Al3Hf2 (Fdd2) / rev-vdW-DF2 / nearest-neighbor Al-Al distance 2.654 Å / minimum Al-Hf distance 2.827 Å / nearest-neighbor Hf-Hf distance 3.350 Å
SiY (Cmcm), substitutional Cl (Cl_Y) in the off-centre configuration / PBEsol + defect scattering theory (remark: not checked against measurements) / Δρ0,avg/c in the dilute limit 61.3 μΩ cm per at.%
Cl + Tl system (two neutral atoms in free space), lowest electronic state found, relative to the separate atoms / scalar-relativistic CCSD(T) (remark: not checked against measurements) / E_int at R = 0.45 Å 2687.1 eV / E_int at R = 0.5 Å 1958.7 eV / E_int at R = 0.6 Å 1112.9 eV / E_int at R = 0.7 Å 662.7 eV / E_int at R = 0.8 Å 399.9 eV / E_int at R = 0.9 Å 247.2 eV
bare (100) face of TiN, reaction [C4H7O]* + Ru(dmbd)(CO)3 → [C4H7O]Ru(dmbd)(CO)2* + CO (Ru(dmbd)(CO)3 = tricarbonyl(2,3-dimethylbutadiene)ruthenium) at a full inhibitor layer of butanal (bound by butanal → C4H7O* + ½ H2; 5.6 per nm²), less one molecule per cell,, 1.78 nm² cell / rev-vdW-DF2//r2SCAN+rVV10 (remark: not checked against measurements; from a constrained structure, not a true saddle; its electronic state is in doubt) / activation barrier from the adsorbed state 3.94 eV